DFT (LDA) run on Bi2Te3 in R-3m, biaxially strained by +1.5% in the (0001) plane finished: elastic strain energy = 3.132 meV per atom, avg. in-plane stress (+ = tension) = 0.993 GPa